{"formula": "amorphous HfO2 on single-layer MoS2", "case": "Mo atom (bonded to 5 S at 2.36 to 2.39 Å; 2.4 Å from the defect's centre; 3.0 Å into the monolayer MoS2 from the other interface) at an S vacancy (charge 0; 1.5 Å into the monolayer MoS2 from the interface) in a stack", "xc": "r²SCAN ΔSCF on HSE06+D3(BJ) geometries", "remark": "atoms' shifts narrowly missed their lab check; one small model of the interface", "Mo 3d core-level shift from the average line within undefected single-layer MoS2 [eV]": -0.15}
{"formula": "cubic In2O3", "case": "aluminum dopant on an indium site next to a molybdenum dopant on an indium site, charge +3, on the In site with 6 O at 2.18 Å and the In site with 6 O at 2.13 to 2.23 Å, atom: Mo with 6 O at 1.82 to 2.18 Å, part of the defect", "xc": "PBEsol ΔSCF on r²SCAN geometries", "remark": "such values missed their lab check, which had only other elements; less sure, as charge may have moved towards the hole", "Mo 3d core-level binding energy shift relative to substitutional Mo on the In site in charge state +3 [eV]": -0.08}
{"formula": "molybdenite (MoS2)", "sg": "P6_3/mmc", "case": "niobium dopant on a molybdenum site next to a sulfur-site vacancy, 2H polytype, at the measured lattice, charge -1, atom: Mo with 5 S at 2.37 to 2.40 Å, 2.4 Å from the defect", "xc": "HSE06 ΔSCF on r²SCAN geometries", "remark": "such values missed their lab check, which had only other elements", "Mo 3d core-level shift (CLS) referenced to the ideal bulk crystal [eV]": -0.70}